| compound | space group | functional | m$_{e}$* at 10° from [011] [m_e] | electron effective mass at 28° from the normal to the ac plane [m_e] | conduction-band effective mass at 15° from the a axis [m_e] |
|---|---|---|---|---|---|
| MgNb4VO12 | P1 | r²SCAN+U | 2.5 | 3.0 | 4.2 |